{"compound": "Ta2NbWMo2", "space_group": "Cmm2, no. 35", "system": "(010) surface plane, film 9.2 angstroms in thickness", "method": "DFT-PBEsol", "surface energy [J/m²]": 2.8}
{"compound": "CrNi3", "space_group": "P-6m2, no. 187", "system": "(11-20) surface plane, film 6.2 angstroms in thickness", "method": "DFT-PBEsol", "remark": "doubtful", "surface energy [J/m²]": 2.9}
{"compound": "MnFeNi2", "space_group": "Pmmm, no. 47", "system": "(110) surface plane, film 6.0 angstroms in thickness", "method": "DFT-PBEsol", "remark": "not the ground state", "surface energy [J/m²]": 2.5}
{"compound": "ScVB2", "space_group": "P21/m, no. 11", "system": "(010) surface plane, film 7.6 angstroms in thickness", "method": "PET-OMat-S (machine-learned potential)", "surface energy [J/m²]": 2.5}
{"compound": "tetragonal WSi2", "space_group": "I4/mmm", "system": "(110) surface, 11.3 Å film", "method": "SevenNet-l3i5 (machine-learned potential)", "surface energy [J/m²]": 1.7}
{"compound": "HfZrTiN3", "space_group": "Imm2, no. 44", "system": "(010) surface plane, film 4.5 angstroms in thickness", "method": "r2SCAN+rVV10", "surface energy [J/m²]": 1.8}
{"compound": "Ca2NI", "space_group": "R-3m, no. 166", "system": "(11-20) surface plane, film 7.5 angstroms in thickness", "method": "DFT (r2SCAN)", "remark": "doubtful: it includes the strain energy of another functional's geometry", "surface energy [J/m²]": 0.6}
{"compound": "Ga3PAs2", "space_group": "Pmn21, no. 31", "system": "(100) surface plane, film 7.9 angstroms in thickness", "method": "WC", "remark": "doubtful: it includes the strain energy of another functional's geometry", "surface energy [J/m²]": 0.7}
{"compound": "MnCoNi2", "space_group": "F-43m, no. 216", "system": "(110) surface plane, film 5.9 angstroms in thickness", "method": "MEAM (force field)", "surface energy [J/m²]": 1.7}
{"compound": "InAlNSb", "space_group": "R3m, no. 160", "system": "(11-20) surface plane, film 3.9 angstroms in thickness", "method": "DFT-PBE", "surface energy [J/m²]": 0.2}
{"compound": "CuSc", "space_group": "Cmcm, no. 63", "system": "(010) surface plane, film 4.9 angstroms in thickness", "method": "DFT-PBE", "remark": "doubtful: it includes the strain energy of another functional's geometry", "surface energy [J/m²]": 1.2}
{"compound": "TiGe2", "space_group": "Immm, no. 71", "system": "(010) surface plane, film 7.0 angstroms in thickness", "method": "DFT-PBEsol", "surface energy [J/m²]": 1.6}
{"compound": "PtIr", "space_group": "R-3m, no. 166", "system": "(11-20) surface plane, film 5.5 angstroms in thickness", "method": "DFT-PBEsol", "surface energy [J/m²]": 2.7}
{"compound": "PbSi2Ge3", "space_group": "Imm2", "system": "(010) surface, 6.1 Å film", "method": "DFT-PBE", "remark": "doubtful: it includes the strain energy of another functional's geometry", "surface energy [J/m²]": 0.9}
{"compound": "CdZn2Se3", "space_group": "P3m1", "system": "(11-20) surface, 4.2 Å film", "method": "PET-OMAD-S (machine-learned potential)", "surface energy [J/m²]": 0.3}
{"compound": "Co3Ge2", "space_group": "P-6m2, no. 187", "system": "(11-20) surface plane, film 7.8 angstroms in thickness", "method": "DFT-PBE", "remark": "doubtful: it includes the strain energy of another functional's geometry", "surface energy [J/m²]": 1.4}
{"compound": "rutile TiO2", "system": "(100) surface plane, film 11.5 angstroms in thickness", "method": "MACE-MPA-0 (machine-learned potential)", "surface energy [J/m²]": 0.6, "expt.": "TiO2 (rutile, P42/mnm): mean surface energy = 2.2 J/m² (anhydrous surface)"}
{"compound": "RbFe2Bi2", "space_group": "I4/mmm, no. 139", "system": "(101) surface plane, film 3.5 angstroms in thickness", "method": "DFT-PBE", "remark": "doubtful: it includes the strain energy of another functional's geometry", "surface energy [J/m²]": 0.6}
{"compound": "GeSi3C3Sn", "space_group": "P3m1", "system": "(11-20) surface, 6.7 Å film", "method": "PET-MAD-S 1.6 (machine-learned potential)", "surface energy [J/m²]": 1.1}
{"compound": "CoNiSi2", "space_group": "Pmm2, no. 25", "system": "(110) surface plane, film 4.4 angstroms in thickness", "method": "PET-OMat-S (machine-learned potential)", "surface energy [J/m²]": 1.2}
{"compound": "B20 MnSi", "system": "(001) surface plane, film 6.8 angstroms in thickness", "method": "MACE-MPA-0 (machine-learned potential)", "surface energy [J/m²]": 2.0}
{"compound": "LuF3", "space_group": "P-3m1, no. 164", "system": "(10-10) surface plane, film 6.7 angstroms in thickness", "method": "PET-OMat-S (machine-learned potential)", "surface energy [J/m²]": 0.3}
{"compound": "orthorhombic NiSi", "space_group": "Pnma, no. 62", "system": "(100) surface plane, film 10.2 angstroms in thickness", "method": "RPBE", "remark": "doubtful: it includes the strain energy of another functional's geometry", "surface energy [J/m²]": 2.0}
{"compound": "δ-HfN", "system": "(001) surface plane, film 9.1 angstroms in thickness", "method": "DFT (LDA)", "remark": "doubtful: it includes the strain energy of another functional's geometry", "surface energy [J/m²]": 2.0}
{"compound": "Ru2GeSi", "space_group": "P21", "system": "(100) surface, 14.4 Å film", "method": "DFT-PBEsol", "remark": "doubtful: it includes the strain energy of another functional's geometry", "surface energy [J/m²]": 2.1}
{"compound": "Al", "space_group": "Fm-3m", "system": "(111) surface, 21.0 Å film", "method": "DFT-PBE", "surface energy [J/m²]": 0.9, "expt.": "Al (Fm-3m): mean surface energy = 1.08 J/m² (at the melting point)"}
{"compound": "ordered In0.5Ga0.5N", "space_group": "Pmn21, no. 31", "system": "(100) surface plane, film 10.0 angstroms in thickness", "method": "DFT-PBEsol", "surface energy [J/m²]": 1.4}
{"compound": "MgLuLi2", "space_group": "Fm-3m, no. 225", "system": "(110) surface plane, film 5.0 angstroms in thickness", "method": "WC", "remark": "doubtful: it includes the strain energy of another functional's geometry", "surface energy [J/m²]": 0.7}
{"compound": "Sn2GeSeTe2", "space_group": "P3m1, no. 156", "system": "(11-20) surface plane, film 8.7 angstroms in thickness", "method": "DFT-PBE", "surface energy [J/m²]": 0.2}
{"compound": "Mg2CdO3", "space_group": "Immm, no. 71", "system": "(010) surface plane, film 9.0 angstroms in thickness", "method": "DFT-PBEsol", "remark": "doubtful: it includes the strain energy of another functional's geometry", "surface energy [J/m²]": 0.8}
{"compound": "TaWO4", "space_group": "Cmmm, no. 65", "system": "(010) surface plane, film 7.1 angstroms in thickness", "method": "DFT-PBE", "surface energy [J/m²]": 1.1}
{"compound": "Ru3Ir", "space_group": "Imm2", "system": "(100) surface, 5.4 Å film", "method": "DFT-PBEsol", "surface energy [J/m²]": 3.8}